When I41/amd Sn(100) on P63mc MoN(11-20) is calculated with r²SCAN+rVV10, the interfacial work of separation is 2.14 J/m2, the smallest cross-interface atomic separation is 2.20 Å and the junction contact potential is 0.108 eV.

When a film of tetragonal Si$_3$Ge(110) [diamond structure (100)] on tetragonal barium ditelluride (101) is calculated with r²SCAN+rVV10, the interfacial work of separation is 1.33 J/m2, the smallest cross-interface atomic separation is 2.51 Å and the dipole potential step across the interface is 0.838 eV.

When a film of cubic zinc telluride (110) on rhombohedral copper aluminum oxide (01$\bar{1}$2) is calculated with r²SCAN+rVV10, the interfacial work of separation is 0.615 J/m2, the smallest cross-interface atomic separation is 2.10 Å and the dipole potential step across the interface is 0.410 eV.

When Pbcn MgNb2O6(010) on R-3c Al2O3(01-12) is calculated with r²SCAN+rVV10, the interfacial work of separation is 2.38 J/m2, the smallest cross-interface atomic separation is 1.86 Å and the dipole potential step across the interface is -0.245 eV.

We ran r²SCAN+rVV10 on a film of tetragonal InGaAs$_2$(001) [zincblende (100)] on hexagonal scandium oxysulfide (0001) and found that its interfacial work of separation is 0.504 J/m2, its smallest cross-interface atomic separation is 1.98 Å and its dipole potential step across the interface is 0.914 eV.

When Pm-3m CoAl(110) on I4/mmm Pt2Si(112) is calculated with r²SCAN+rVV10, the interfacial work of separation is 4.11 J/m2, the smallest cross-interface atomic separation is 2.33 Å and the junction contact potential is -0.285 eV.

When a film of tetragonal TaMoN(001) on tetragonal zinc gallium telluride (001), coincidence cell 2 is calculated with r²SCAN+rVV10 (remark: this method failed a lab check: work of separation), the interfacial work of separation is 1.40 J/m2.

When Im-3m Na(110) on Pm-3m ScPd3(110), fit 3 is calculated with r²SCAN+rVV10, the interfacial work of separation is 1.72 J/m2, the smallest cross-interface atomic separation is 2.78 Å and the junction contact potential is -1.58 eV.